Simulation summary

| Crystal | Space group | Case | Functional | Remark | σ_ideal (uniaxial strain, first true-stress peak) [GPa] | ε_eng at peak tensile stress [%] | Ideal strength normalized by the longitudinal modulus |
|---|---|---|---|---|---|---|---|
| AlN (aluminum nitride) | P63mc | wurtzite, uniaxial strain perpendicular to the (0001) plane, in-plane lattice parameters fixed | r²SCAN | not checked against measurements | 41.2 | 15 | 0.107 |